Simulation summary

Q: What does ωB97X-D3(BJ) give for gaseous CHClBr⁻ (singlet, anion of: bromochloromethyl radical)?
A: The zero-point energy E_ZP is 0.397 eV.

Task: estimate the rev-vdW-DF2 result for SiHCH3 on the (111) surface of copper (remark: this method missed its lab check).
Answer: ΔE_f (vs. CH4(g), SiH4(g), H2(g)) -0.10 eV

Q: What does r2SCAN meta-GGA give for cleavage through a sheet of V on Al sites in the (111) plane of Al [Fm-3m] (3.63 V per nm² or 1 per 4 primitive cells of the plane, neutral cell, cut between atomic planes 2.30 Å apart)?
A: The largest site magnetic moment with the two halves pulled rigidly apart by 2.2 Å is 1.91 μ_B and the largest site magnetic moment with the two halves moved rigidly far apart is 1.91 μ_B.

Task: estimate the transition-state theory on rev-vdW-DF2//r2SCAN+rVV10 result for the reaction Mo(MeCp)(CO)2(NO) → O* + C8H7MoNO2* (Mo(MeCp)(CO)2(NO) = dicarbonyl(methylcyclopentadienyl)(nitrosyl)molybdenum) at a full inhibitor layer of bis(dimethylamino)dimethylsilane (bound by SiMe2(NMe2)2 → SiC4H12N* + C2H6N*; 1.3 per nm²) on bare tungsten(110) (surface cell area 1.48 nm², p = 10 Pa) (remark: not checked against measurements; a spectator ligand has slipped on or left its metal; an unconfirmed saddle; the inhibitors move aside, over an unknown barrier; with estimated vibrations).
Answer: log₁₀ of the net reaction rate per surface site (s⁻¹) at 150 °C, side reactions ignored -1.3, log₁₀ of the net reaction rate per surface site (s⁻¹) at 250 °C, side reactions ignored -2.1 and log₁₀ of the net reaction rate per surface site (s⁻¹) at 350 °C, side reactions ignored -2.5

Q: What does RPBE//PBE0-D3(BJ) give for the gas-phase reaction Ti(N(CH3)2)2Cl2 → Ti(N(CH3)2)Cl2 + N(CH3)2 (remark: not checked against measurements)?
A: The enthalpy change for the reaction at 298 K is 273.8 kJ mol⁻¹.

Task: estimate the r2SCAN+rVV10 result for a shorted capacitor of polar (Pca21) Hf0.5Zr0.5O2 (001) between Ti-ended TiN(111) electrodes (8 cation planes thick, ordered alloy, rock-salt TiN strained to fit the film, abrupt single-domain model, polarization counted from cubic fluorite, polarized from bottom to top, with one O vacancy in the outermost layer at the top interface, one per 79 Å², neutral cell, planes counted from the interface that the polarization points away from) (remark: not checked against measurements; the film became distorted at an interface).
Answer: PDOS of cation plane 7 at the Fermi level 0.061 per eV per cation and PDOS of cation plane 8 at the Fermi level 0.36 per eV per cation

Q: What does LAK on r2SCAN geometries give for an O atom (bonded to 2 In, 1 Ga and 1 Zn; 3.75 Å from the defect) at interstitial H (charge -1; as a hydroxyl; nearest metals In at 2.3 Å, Ga at 2.5 Å, In at 2.5 Å, Ga at 2.8 Å and Zn at 3.0 Å) in amorphous InGaZnO4 generated with a cooling rate of 3 K/ps (remark: such values missed their lab check; a learned potential made the glass; metals trap two of the electrons, and in HSE06 such forms are almost never as stable as charge +1)?
A: The C_Q (e²qQ/h) of ¹⁷O is -3.34 MHz.

Q: What does transition-state theory on RPBE//r2SCAN+rVV10 give for the reaction O-H* + O-Hf(OMe)3* → (O)2Hf(OMe)2* + MeOH (later ligand exchange; following O-H* + Hf(OMe)4 → O-Hf(OMe)3* + MeOH; the grafted Hf is bonded to one O and two OH of the surface) on non-crystalline SiO2 with 4.1 surface OH per nm² (1.45 nm² simulation cell) (remark: r2SCAN+rVV10 missed its lab check on barriers; one patch of a glass that a learned potential made; the products lie above the transition state)?
A: The log10 of k in 1/s for the activated step at a temperature of 100 °C is 9.1, the log10 of k in 1/s for the activated step at a temperature of 200 °C is 9.8, the log10 of k in 1/s for the activated step at a temperature of 300 °C is 10.3 and the log10 of k in 1/s for the activated step at a temperature of 400 °C is 10.6.

Task: estimate the RPBE on rescaled rev-vdW-DF2 geometries result for outward diffusion of O at the Ru(0001) surface (the most weakly bound atom of an adsorbed layer of 5.2 O atoms/nm² (3 per cell), with the others left on the surface, from its most stable site up to 2.15 Å deep to that on the surface) (remark: not checked against measurements).
Answer: overall energy barrier without zero-point correction 0.75 eV

Q: What does ωB97M-V//r2SCAN+rVV10 give for the reaction Mg* + 2 F* + HCOOH(g) → Mg vacancy + MgF(HCOO)(g) + HF(g) at a top Mg atom (originally bonded to 5 F) on (110) MgF2 (in-plane supercell area: 1.58 nm2) (remark: r2SCAN+rVV10 missed its lab check on which materials etch)?
A: The overall reaction energy per removed atom is 5.52 eV.

Q: What does RPBE//rev-vdW-DF2 give for the elementary step *Ir(CH3C(O)CC(CH3)O)(acac) → *Ir(acac) + *CH3C(O)CC(CH3)O over Ir(111) (acac: acetylacetonate) (remark: this method puts whole depositions too far uphill)?
A: The reaction energy E_rxn, non-interacting separate adsorbates is -0.28 eV.

Task: estimate the DD-PBE0 on HSE06 geometries result for Zr-site Al in monoclinic zirconium dioxide (charge 0, spin 1/2, about C1 symmetry, nucleus: Zr with 7 O at 2.05 to 2.32 Å, 2.32 Å from the atom with the most spin) (remark: a lower, rearranged state exists; the isotropic part lacks core polarization).
Answer: ⁹¹Zr dipolar hyperfine term T (A∥ = a_iso + 2T) 0.53 MHz

Q: What does r2SCAN meta-GGA give for a single Al interstitial in bond-switching amorphous SiO2 of ordinary density (total cell charge +2, mean over cells of the lowest-energy site) (remark: this method missed its lab check; the glass is a bond-switching model)?
A: The first-neighbour distance of the Al atom is 1.90 Å.

Task: estimate the PBEsol on r2SCAN geometries result for a recoiling Si atom in SiC [P63mc] (4H polytype, on one of the polytype's inequivalent sites, bonded to 4 C, 192-atom cell at 0 K, kicked along [0 1 -1 0.21], 68° from pointing at a bonded neighbour, on a line that passes 1.7 Å from the Si atom 2.6 Å ahead, one trajectory after a recoil of 24.8 eV) (remark: not checked against measurements).
Answer: max. PE over trajectory frames (perfect lattice taken as zero) 20.30 eV

Q: What does r2SCAN meta-GGA give for an O atom (bonded to 2 In and 1 Ga; 2.63 Å from the defect) at interstitial H (charge -1; as H on metal; nearest metals Zn at 1.7 Å, In at 2.1 Å, Ga at 2.2 Å, In at 3.2 Å and In at 3.7 Å) in amorphous In-Ga-Zn oxide (In:Ga:Zn = 4:1:1) (remark: not checked against measurements; a learned potential made the glass; usually not the lowest form at this charge; includes a lasting rearrangement of the glass; without the cell's charged background, about 0.2 eV higher per unit of positive charge; with the core hole its sign may differ)?
A: The initial-state contribution to the O 1s binding energy shift from the average over O atoms in the defect-free film is 0.14 eV and the initial-state chemical shift of the O 1s XPS binding energy from the same atom's defect-free value is -0.10 eV.

Q: What does r2SCAN meta-GGA give for positive (interstitial-type) Frank partial with an H interstitial in Si (silicon) [Fd-3m] (Burgers vector 1/3⟨111⟩, line along ⟨110⟩, fault plane (111), core structure: 5/7 ring, with every atom fourfold, one defect per 15.4 Å of line) (remark: this method missed its lab check)?
A: The dislocation binding energy with the Fermi level at the middle of the band gap, positive if attractive, defect charge +1 in the bulk and 0 at the dislocation core is 0.84 eV, the segregation energy to the dislocation for charge state +1, sign chosen so that positive means attraction is 0.72 eV and the segregation energy to the dislocation for charge state 0, sign chosen so that positive means attraction is 1.06 eV.

Q: What does LAK on r2SCAN geometries give for an O atom (bonded to 4 In at 2.11 to 2.36 Å) in am-In2O3 (pristine, quenched model 3) (remark: such values missed their lab check; a learned potential made the glass)?
A: The C_Q (e²qQ/h) of ¹⁷O is -1.89 MHz.

Task: estimate the one-shot HSE06 on r2SCAN+rVV10 orbitals and geometries result for an unsupported (001) nanosheet comprising 6 cationic layers of orthorhombic Pca21-Hf0.5Zr0.5O2 (polar axis c, Hf and Zr in alternate planes, 1×2 cell, with 2 × (OH⁻ added on the positive face and H⁺ added on the negative face), doped with 1 La for Hf and 1 interstitial H per 53 Å² cell, dopants in the outermost cation layer at the polarization's positive face) (remark: the same calculation in r2SCAN+rVV10 missed its lab check; includes a lasting rearrangement of the host with the dopants in the middle).
Answer: relative energy of La at this site vs. the film center (negative if more stable here) -1.897 eV per La

Q: What does CCSD(T)//ωB97X-D3(BJ) give for gaseous AsI3 (name: arsenic triiodide) (remark: not checked against measurements; probably a little low, as the bonds to iodine come out too short)?
A: The vertical electron affinity EA_v is 1.19 eV and the E(neutral) − E(anion) at the anion's equilibrium geometry is 3.16 eV.

Q: What does ωB97M-V/SMD//B3LYP-D4 with no outer waters give for the aqueous conversion of [Ta(O2)3(H2O)2]⁻ (distorted dodecahedral, singlet, ligand bound by 6 O) to [Ta(H2O2)(O2)2(OH)2]⁻ (pentagonal bipyramidal, singlet, ligand bound by 4 O and 1 OH, protonated at O and coordinated O) (balanced by liquid water; ligand, in any protonation state: peroxide) (remark: not checked against measurements)?
A: The change in standard Gibbs free energy at 25 °C is 7.5 kJ mol⁻¹.

Task: estimate the r2SCAN meta-GGA result for wurtzite AlN with Mg on 25% of the cation sites and Ta on 12.5% of the cation sites ((0001) film at 0% biaxial strain, one quasi-random Al30Mg12Ta6N48 cell, single domain) (remark: the same calculation in r2SCAN+rVV10 missed its lab check).
Answer: piezoelectric charge constant d33,f of a clamped film, perpendicular to the film plane 8.34 pm/V

Q: What does PBEsol + transition-state theory with r2SCAN vibrations give for Cu–Al vacancy pair in Cu2Al3 [P-3m1] (remark: the same calculation in r2SCAN missed its lab check on diffusion in compounds; its lowest form is 2 × Cu vacancy plus Cu on Al's site; a lower path may exist)?
A: The log₁₀ of the defect's own diffusivity parallel to c (cm²/s, not multiplied by defect concentration) at 300 °C is -12.0.

Q: What does rev-vdW-DF2 give for CH3F adsorbed on Rh(111) (remark: this method missed its lab check)?
A: The adsorption energy, with more negative values meaning stronger binding is -0.24 eV and the ΔE_f (vs. CH4(g), HF(g), H2(g)) is 0.87 eV.

Q: What does PBEsol on rescaled r2SCAN geometries give for a suspended (100)-oriented film, 0.64 nm in thickness, of TiN (titanium nitride) [Fm-3m] (slab of 3 atomic layers, ordered O adlayer (5.6 atoms/nm²) on the top surface) (remark: partly reconstructed from the ideal cut)?
A: The Fermi-level DOS normalized per conductor atom is 0.347 states/(eV atom).

Task: estimate the transition-state theory on rev-vdW-DF2//r2SCAN+rVV10 result for the reaction [C6H6N]* + Hf(MeCp)2Me2 → Me* + [C6H6N]Hf(MeCp)2Me (Hf(MeCp)2Me2 = dimethylbis(methylcyclopentadienyl)hafnium) at a full inhibitor layer of aniline (bound by aniline + OH* → C6H6N* + H2O; 4.2 per nm²) on non-crystalline HfO2 with 6.7 surface OH groups per square nanometer (surface cell area 1.19 nm², p = 10 Pa) (remark: not checked against measurements; a higher saddle may lie on the way; from a constrained structure, not a true saddle; one patch of a glass that a learned potential made; with estimated vibrations).
Answer: log10 of the back-reaction rate constant in s⁻¹ at 250 °C -10.2 and log10 of the reaction probability per impingement at T = 250 °C -24.6

Q: What does r2SCAN-D4//ωB97X-D3(BJ) give for the gas-phase dissociative ionization e⁻ + SiH2(tBu) → SiH(tBu)⁺ + H + 2 e⁻ (remark: not checked against measurements)?
A: The 0 K thermochemical threshold energy is 10.59 eV.

Task: estimate the PBE0-D3(BJ) result for the gas-phase reaction BCl2(OMe) → BHCl2 + HCHO.
Answer: modulus of the imaginary harmonic frequency of the transition structure 519 cm⁻¹, C-H distance of the breaking bond at the TS 1.952 Å, B-O distance of the breaking bond at the TS 1.633 Å and B···H separation in the TS structure for the nascent bond 1.245 Å

Q: What does harmonic transition-state theory on optB88-vdW//rev-vdW-DF2 give for the dissociation of adsorbed Al(C2H5)(acac) into adsorbed Al(C2H5) and adsorbed acac on Al/Rh-terminated RhAl(110) (acac: acetylacetonate) (remark: the same calculation in rev-vdW-DF2 missed its lab check on barriers; the surface itself rearranges; DFT didn't follow the whole path)?
A: The log10(k_1/s⁻¹), forward step, T = 200 °C is 1.8, the log10(k_1/s⁻¹), forward step, T = 300 °C is 3.9, the log10(k_1/s⁻¹), forward step, T = 400 °C is 5.3 and the log10 of the reverse rate constant in s⁻¹ at 300 °C, per site at unit coverages is 10.6.

Task: estimate the RPBE//rev-vdW-DF2 result for HI on the Al/Ni-terminated (110) surface of NiAl at an initial O coverage of 10.7 atoms nm⁻² (periodic surface cell of 0.94 square nanometres) (remark: the same calculation in rev-vdW-DF2 missed its lab check on clean surfaces; the surface itself rearranges; an adsorbed state may be short-lived; it binds differently on the clean surface).
Answer: adsorption energy penalty vs. the clean surface (positive = weaker binding) 0.22 eV

Task: estimate the PW6B95-D3(BJ)//ωB97X-D3(BJ) result for the ligand redistribution AlF3(g) + SiCl4(g) → AlClF2(g) + SiCl3F(g) (remark: not checked against measurements).
Answer: enthalpy of activation at 298 K (singlet pathway, from separated reactants) -0.2 kJ mol⁻¹

Q: What does ωB97M-V without VV10//ωB97X-D3(BJ) give for gaseous MnI(CO)2 (name: dicarbonyliodomanganese) (remark: not checked against measurements)?
A: The electronic contribution to the mean static polarizability is 16.1 Å3.

Q: What does transition-state theory on RPBE//r2SCAN+rVV10 give for the reaction Ge-H* + AlMe3 → Ge-AlMe2* + CH4 (ligand exchange on a hydrogen-ended surface) on H-covered Ge(100)-(2×1) at 1 ML (one H per dimer atom) (1.28 nm² simulation cell) (remark: not checked against measurements)?
A: The base-10 logarithm of the per-site rate (s⁻¹, per free site) of barrier crossing from the gas at 1 Torr and 100 °C is -13.7, the base-10 logarithm of the per-site rate (s⁻¹, per free site) of barrier crossing from the gas at 1 Torr and 200 °C is -10.7, the base-10 logarithm of the per-site rate (s⁻¹, per free site) of barrier crossing from the gas at 1 Torr and 300 °C is -8.8 and the base-10 logarithm of the per-site rate (s⁻¹, per free site) of barrier crossing from the gas at 1 Torr and 400 °C is -7.3.